Computed values

| compound | system | theory | remark | desorption energy (E_des) of the etch product [eV] |
|---|---|---|---|---|
| MgF2(110) | reaction Mg(acnac)* + F* → Mg vacancy + MgF(acnac)(g) (acnac = 4-iminopent-2-en-2-olate) at a top Mg atom (originally bonded to 5 F), 1.58 nm² cell | r2SCAN+rVV10 | not checked against measurements | 5.69 |
| GaF3(01-12) + 1 GaF3 unit | reaction GaBr* + 2 F* → GaF2Br(g) at the added Ga atom (originally bonded to 6 F), 2.01 nm² cell | HSE06-D3(BJ)//r2SCAN+rVV10 | not checked against measurements | 2.42 |
| fluorine-terminated m-HfO2(-111) with a F surface density of 18.3 nm⁻² | reaction Hf(OiPr)* + 3 F* → Hf vacancy + HfF3(OiPr)(g) at a top Hf atom (originally bonded to 6 F; already out on the surface, 6.3 Å from its lattice site), in a rebuilt form of the surface, 1.31 nm² cell | ωB97M-V//r2SCAN+rVV10 | not checked against measurements; a state may be metastable; the surface has many rebuilt forms, and lower ones may exist; the surface is metastable, as it has a lower form | 2.67 |
| bare β-Ga2O3(010) | reaction GaCl3(DME)* + 3 H* (on O) → Ga vacancy holding 3 H + GaCl3(DME)(g) (DME = 1,2-dimethoxyethane) at a top Ga atom (originally bonded to 3 O), 1.37 nm² cell | HSE06-D3(BJ)//r2SCAN+rVV10 | not checked against measurements; a state may be metastable; the surface is metastable, as it has a lower form | 3.72 |
| clean (111) surface of bixbyite Y2O3 | reaction YCl3(N2H4)2* + 3 H* (on O) → Y vacancy holding 3 H + YCl3(N2H4)2(g) at a top Y atom (originally bonded to 5 O), 1.94 nm² cell | r2SCAN+rVV10 | not checked against measurements; a state may be metastable | 6.31 |
| α-AlF3(01-12) at its sixfold-coordinated site | reaction Al(acnac)* + 2 F* → Al vacancy + AlF2(acnac)(g) (acnac = 4-iminopent-2-en-2-olate) at a top Al atom (originally bonded to 6 F), 1.92 nm² cell | HSE06-D3(BJ)//r2SCAN+rVV10 | not checked against measurements | 5.18 |
| CuCl (110) surface | reaction Cu(CH3)* → Cu vacancy + Cu(CH3)(g) at a top Cu atom (originally bonded to 3 Cl), 1.60 nm² cell | HSE06-D3(BJ)//r2SCAN+rVV10 | not checked against measurements; the whole slab distorted, so it may not be the real surface | 2.57 |
| amorphous ZrF4 model | reaction Zr(hfac)3* + F* → Zr vacancy + ZrF(hfac)3(g) at a top Zr atom (originally bonded to 6 F), 1.39 nm² cell | rev-vdW-DF2//r2SCAN+rVV10 | not checked against measurements; a state may be metastable; crowded by its periodic images; one site of one small amorphous model | 1.61 |
| β-ZrF4(100) with one additional formula unit of ZrF4 | reaction Zr(HCOO)2* + 2 F* → ZrF2(HCOO)2(g) at the added Zr atom (originally bonded to 6 F), 1.54 nm² cell | rev-vdW-DF2//r2SCAN+rVV10 | not checked against measurements | 2.49 |
| NiF2 (110) surface | reaction Ni(NH3)* + 2 F* → Ni vacancy + NiF2(NH3)(g) at a top Ni atom (originally bonded to 5 F), 1.20 nm² cell | ωB97M-V//r2SCAN+rVV10 | not checked against measurements | 6.10 |
| α-PdCl2 (110) | reaction Pd(CH3CN)* + 2 Cl* → Pd vacancy + PdCl2(CH3CN)(g) at a top Pd atom (originally bonded to 4 Cl), 1.55 nm² cell | HSE06-D3(BJ)//r2SCAN+rVV10 | not checked against measurements; a state may be metastable | 4.26 |
| LaCl3(10-10) | reaction La(CF3COO)* + 2 Cl* → La vacancy + LaCl2(CF3COO)(g) at a top La atom (originally bonded to 8 Cl), 1.96 nm² cell | ωB97M-V//r2SCAN+rVV10 | not checked against measurements | 5.53 |
| amorphous HfOF2 model | reaction Hf(C2H5)* + 3 F* → Hf vacancy + HfF3(C2H5)(g) at a top Hf atom (originally bonded to 6 F), 1.39 nm² cell | HSE06-D3(BJ)//r2SCAN+rVV10 | not checked against measurements; a state may be metastable; one site of one small amorphous model | 2.51 |
| LaF3 (0001) surface | reaction La(SCH3)3* → La vacancy + La(SCH3)3(g) at a top La atom (originally bonded to 9 F), 1.33 nm² cell | HSE06-D3(BJ)//r2SCAN+rVV10 | not checked against measurements | 6.93 |
| Ni(111) carrying one adatom | reaction Ni(PF3)3* → Ni(PF3)3(g) at the added Ni atom (originally bonded to 3 Ni), 1.30 nm² cell | rev-vdW-DF2//r2SCAN+rVV10 | not checked against measurements; a state may be metastable | 2.29 |
| fluorinated α-Al2O3(0001) with 10.2×10¹⁴ F/cm² | reaction Al(OiPr)2* + F* → Al vacancy + AlF(OiPr)2(g) at a top Al atom (originally bonded to 3 F and 3 O), in a rebuilt form of the surface, 1.37 nm² cell | RPBE//r2SCAN+rVV10 | not checked against measurements; the surface has many rebuilt forms, and lower ones may exist | 3.70 |
| unpassivated Cu2O(111) surface | reaction CuCl(PMe3)* + H* (on O) → Cu vacancy holding 1 H + CuCl(PMe3)(g) at a top Cu atom (originally bonded to 1 O), 1.24 nm² cell | r2SCAN+rVV10 | not checked against measurements; a state may be metastable; its electronic state is in doubt | 2.64 |
| fluorinated (111)-oriented slab of bixbyite In2O3 with 3.4 × 10¹⁴ fluorine atoms per cm² | reaction In(N2H4)2* + 3 F* → In vacancy + InF3(N2H4)2(g) at a top In atom (originally bonded to 3 O and 3 F), 1.78 nm² cell | ωB97M-V//r2SCAN+rVV10 | not checked against measurements; a state may be metastable | 4.45 |
| SnF4 (001) surface | reaction Sn(Me2amd)2* + 2 F* → Sn vacancy + SnF2(Me2amd)2(g) (Me2amd = N,N'-dimethylacetamidinate) at a top Sn atom (originally bonded to 6 F), 1.65 nm² cell | RPBE//r2SCAN+rVV10 | not checked against measurements | 1.12 |
| fluorinated (110) surface of rutile SnO2 bearing 9.3 F atoms per nm² | reaction Sn(dmae)* + 3 F* → Sn vacancy + SnF3(dmae)(g) (dmae = 2-dimethylaminoethoxide) at a top Sn atom (originally bonded to 5 O and 1 F), 1.29 nm² cell | HSE06-D3(BJ)//r2SCAN+rVV10 | not checked against measurements; a ligand is more a radical than an anion; a state may be metastable; its electronic state is in doubt; sensitive to the slab's thickness | 5.45 |
| InF3 (01-12) surface | reaction In(OiPr)2* + F* → In vacancy + InF(OiPr)2(g) at a top In atom (originally bonded to 6 F), 1.17 nm² cell | r2SCAN+rVV10 | not checked against measurements; a state may be metastable | 5.32 |
| ZnF2 (110) surface | reaction Zn(tfac)2* → Zn vacancy + Zn(tfac)2(g) (tfac = trifluoroacetylacetonate) at a top Zn atom (originally bonded to 5 F), 1.65 nm² cell | RPBE//r2SCAN+rVV10 | not checked against measurements; a state may be metastable | -1.30 |
| amorphous HfF4 model | reaction HfH4* → Hf vacancy + HfH4(g) at a top Hf atom (originally bonded to 6 F), 1.39 nm² cell | ωB97M-V//r2SCAN+rVV10 | not checked against measurements; includes a rearrangement of the surface; one site of one small amorphous model | 3.95 |
| (111) crystal plane of beta-phase PbF2, as a surface | reaction Pb(PMe3)* + 2 F* → Pb vacancy + PbF2(PMe3)(g) at a top Pb atom (originally bonded to 7 F), 1.35 nm² cell | r2SCAN+rVV10 | not checked against measurements; the vacancy's form may be peculiar to r2SCAN+rVV10 | 2.48 |